First-principles data

| crystal | method | remark | W_sep [J/m2] |
|---|---|---|---|
| cubic Co2MnSn (111)/GaSe (0001) [P63/mmc] interface | r2SCAN+rVV10 | this method failed a lab check: work of separation | 0.905 |